{"compound": "Mn2Co5SiB2", "space_group": "P4/mbm, tetragonal", "method": "r²SCAN", "ρ_calc [g/cm^3]": 7.66, "energy relative to competing phases [meV per atom]": 14, "cohesive energy of the solid [eV atom⁻¹]": 5.07, "electronic density of states at the Fermi level N(E_F) [per eV per atom]": 0.41}
{"compound": "SrAg6O4", "space_group": "Pnna, orthorhombic", "method": "r²SCAN", "ρ_calc [g/cm^3]": 7.33, "energy relative to competing phases [meV per atom]": 2, "cohesive energy of the solid [eV atom⁻¹]": 3.47}